crystal, symmetry, system, functional, remark, result
B1 indium phosphide, -, "Ir on the In site, 12.5% Ir", MGGAC, -, density of states within about 0.4 eV of the Fermi level 0.480 states/eV per atom
NbNi4Al, F-43m, -, BEEF-vdW, -, density of states within about 0.4 eV of the Fermi level 0.946 states/eV per atom
Hf3Co2Zn3, #157, "Ni on the Co site, 1 in 6", r2SCAN+rVV10, -, substitution energy -0.38 eV
Sn2SSe3, #8, "ultrathin sheet, 2 layers", DFT (LDA), doubtful, electron affinity 5.49 eV